Crystal	Symmetry	Theory	Remark	Mixing enthalpy with respect to Cm Ga₆P₂As₃Sb and Cm Al₆P₂As₃Sb [meV per atom]
Al₃Ga₃P₂As₃Sb	#8	SCAN	doubtful: it includes the strain energy of another functional's geometry	-2.459